- amorphous form of InGaZnO₄, Ga atom (bonded to 4 O; to 5 O without the defect; 2.15 Å from the defect) at an O vacancy (charge +2; the missing O was bonded to 2 Ga and 1 Zn; nearest metals Ga at 2.1 Å, Zn at 2.2 Å, Ga at 2.6 Å, Zn at 3.0 Å and In at 3.2 Å): LAK on r2SCAN geometries (remark: such values missed their lab check; a learned potential made the glass) ⁷¹Ga quadrupolar coupling constant C_Q -13.5 MHz